DFT results

* Pt2RhS6 in #12: r²SCAN+rVV10 (remark: metallic, and in good metals electrons carry most of the heat) Pugh's ductility index (B/G) 3.26, longitudinal wave speed c_L 3.53 km s⁻¹, transverse sound velocity 1.65 km s⁻¹, average sound speed v_avg 1.85 km s⁻¹, Debye temp. 207 K, κ_min 0.53 W m-1 K-1